{"formula": "Ti4Zr2C5 (titanium zirconium carbide)", "sg": "C2/m", "case": "Na-on-Zr substitution (Na_Zr), 1 out of 6", "xc": "HSE", "remark": "doubtful: it includes the strain energy of another functional's geometry", "substitutional energy [eV]": 4.12}
{"formula": "intermetallic Sr3Ga2Al2", "sg": "C2/m", "case": "Tl-on-Al substitution (Tl_Al), 1 out of 8", "xc": "PET-MAD-S 1.6 (machine-learned potential)", "substitutional energy [eV]": -0.14}
{"formula": "HfZr4C5 (hafnium zirconium carbide)", "sg": "C2/m", "case": "Ta-on-Zr substitution (Ta_Zr) (site 1 of 2), 1 out of 12", "xc": "HSE", "substitutional energy [eV]": 0.05}
{"formula": "AuHf4C2S", "sg": "P-6m2", "case": "N-on-C substitution (N_C), 1 out of 8", "xc": "rev-vdW-DF2", "remark": "doubtful: it includes the strain energy of another functional's geometry", "substitutional energy [eV]": -1.62}
{"formula": "Al3GaP2Sb2", "sg": "Cm", "case": "Se-on-P substitution (Se_P) (next to 2 Al and 2 Ga), 1 out of 12", "xc": "MACE-MPA-0 (machine-learned potential)", "substitutional energy [eV]": 0.00}
{"formula": "BeCd3S4 (beryllium cadmium sulfide)", "sg": "P-43m", "case": "P-on-S substitution (P_S), 1 out of 16", "xc": "PET-OMat-S (machine-learned potential)", "substitutional energy [eV]": 1.94}
{"formula": "ZnPbTi4N2", "sg": "P-6m2", "case": "Al substituting for Ti (site 2 of 2), 1 in 16", "xc": "r2SCAN+rVV10", "substitutional energy [eV]": 2.28}
{"formula": "intermetallic La2Pd3ZnSn4", "sg": "C222", "case": "Ge-on-Sn substitution (Ge_Sn) (site 1 of 3), 1 out of 12", "xc": "SG4", "substitutional energy [eV]": 0.12}
{"formula": "AlGa6P6As", "sg": "R3m", "case": "Si-on-Ga substitution (Si_Ga) (site 3 of 6), 1 out of 18", "xc": "HSE", "remark": "doubtful: it includes the strain energy of another functional's geometry", "substitutional energy [eV]": 1.91}
{"formula": "ZrSnPtS6 (zirconium tin platinum sulfide)", "sg": "P3m1", "case": "In-on-Zr substitution (In_Zr), 1 out of 4", "xc": "rVV10", "substitutional energy [eV]": 4.36}
{"formula": "CdCN2", "sg": "R-3m", "case": "Zn-on-Cd substitution (Zn_Cd), 1 out of 8", "xc": "r²SCAN", "substitutional energy [eV]": -0.09}
{"formula": "intermetallic K2AuBi", "sg": "Cmcm", "case": "Ge-on-Bi substitution (Ge_Bi), 1 out of 8", "xc": "PET-OMat-S (machine-learned potential)", "substitutional energy [eV]": 0.74}
{"formula": "intermetallic TiTaCo3Cu", "sg": "R3m", "case": "Sc-on-Ti substitution (Sc_Ti), 1 out of 4", "xc": "BEEF-vdW", "remark": "doubtful: it includes the strain energy of another functional's geometry", "substitutional energy [eV]": -0.02}
{"formula": "LaScNiS3 (lanthanum scandium nickel sulfide)", "sg": "P21/m", "case": "P-on-S substitution (P_S) (4-fold site), 1 out of 12", "xc": "LDA", "remark": "doubtful: it includes the strain energy of another functional's geometry", "substitutional energy [eV]": 1.20}
{"formula": "Pd12In3Sn", "sg": "P4/mmm", "case": "Cd substituting for In (site 1 of 2), 1 in 6", "xc": "r²SCAN", "substitutional energy [eV]": 0.80}
{"formula": "intermetallic TiRu3RhAl3", "sg": "P4mm", "case": "Hf-on-Ti substitution (Hf_Ti), 1 out of 4", "xc": "TM", "remark": "doubtful: it includes the strain energy of another functional's geometry", "substitutional energy [eV]": 0.22}